DFT results

We ran GGA-PBEsol on GeGa$_{2}$Te$_{4}$ (No. 119) and found that its enthalpy of formation is -0.09 eV per atom. When VHfTaS$_{6}$ (No. 156) is calculated with MACE-MPA-0 (machine-learned potential) (remark: doubtful: it includes the strain energy of another functional's geometry), the enthalpy of formation is -1.07 eV per atom.